compound  symmetry  theory  elastic constant C44 [GPa]  Poisson's ratio (Hill average)
TiNb7Al4C4  P3m1  PET-OMat-S (machine-learned potential)  118.0  0.235